Simulation summary

1. gas-phase abstraction Ru(dmbd)(CO)3 + Br → Ru(CH3C(CH2)C(CH2)CH2)(CO)3 + HBr, dmbd: 2,3-dimethylbutadiene: ωB97X-D3(BJ) net atomic charge of Ru in the first product by Hirshfeld partitioning 0.29 e, interatomic distance R(Br-H) of the newly created bond in the second product 1.42 angstrom, MBO(Br–H) for the new bond in the second product 0.99, Hirshfeld charge on Br in the second product -0.10 e